Simulation summary

Q: What does ωB97X-D3(BJ) give for the abstraction WBr5(g) + H(g) → WBr4(g) + HBr(g)?
A: The W Hirshfeld charge (first product) is 0.36 e, the length of the newly formed H–Br bond in the second product is 1.42 Å and the Mayer bond order (MBO) of the newly formed H–Br bond in the second product is 0.99.

Q: What does B2GP-PLYP-D3(BJ)//ωB97X-D3(BJ) give for the gas-phase ion-pair formation e⁻ + Ru(chd)(CO)3 → Ru(chd)(CO)2⁻ + CO⁺ + e⁻ (chd: 1,3-cyclohexadiene) (remark: not checked against measurements)?
A: The thermochemical threshold E$_{th}$(0 K) is 14.63 eV.